DFT results

LaRuIn2 (Cmcm); DFT (r2SCAN); quadrupole coupling size (Ru): 168 MHz; highest NQR line (Ru): 50.0 MHz; field gradient Vzz (In): 5.09 ×10²¹ V/m²; field gradient's asymmetry (In): 0.39; quadrupole coupling size (In): 95.0 MHz; highest NQR line (In): 15.6 MHz
K2MgPb (Cmcm); DFT (r2SCAN); quadrupole coupling size (Mg): 17.7 MHz; highest NQR line (Mg): 5.29 MHz; field gradient Vzz (Pb): 7.55 ×10²¹ V/m²; field gradient's asymmetry (Pb): 0.31
BaZnAl (P6̄m2, No. 187); DFT (r2SCAN); quadrupole coupling size (Zn): 13.0 MHz; highest NQR line (Zn): 3.90 MHz; field gradient Vzz (Al): 0.11 ×10²¹ V/m²; field gradient's asymmetry (Al): 0.00; quadrupole coupling size (Al): 0.388 MHz; highest NQR line (Al): 0.117 MHz
K2ZrS3 (Cmcm); r2SCAN+rVV10; quadrupole coupling size (Zr): 14.9 MHz; highest NQR line (Zr): 4.21 MHz